DFT results

Y$_{2}$S$_{3}$O$_{12}$ (Pbcn) by DFT-r2SCAN (remark: has imaginary modes; without LO-TO splitting) -> highest-frequency Γ mode without LO–TO splitting 1274 cm^-1